Simulation summary

AlVTi5C3 (R3m, no. 160) | PET-OMat-S (machine-learned potential) | C44 57.09 GPa | VRH Poisson's ratio 0.266 | polycrystalline longitudinal elastic wave velocity vl 7.544 km s⁻¹ | aggregate shear-wave velocity VS 4.257 km s⁻¹ | elastic Debye temperature θD 599.2 K
Y6Cu4AgAu (I4/mmm) | MACE-MPA-0 (machine-learned potential) | C44 37.13 GPa | VRH Poisson's ratio 0.292 | polycrystalline longitudinal elastic wave velocity vl 4.134 km s⁻¹ | aggregate shear-wave velocity VS 2.241 km s⁻¹ | elastic Debye temperature θD 264.9 K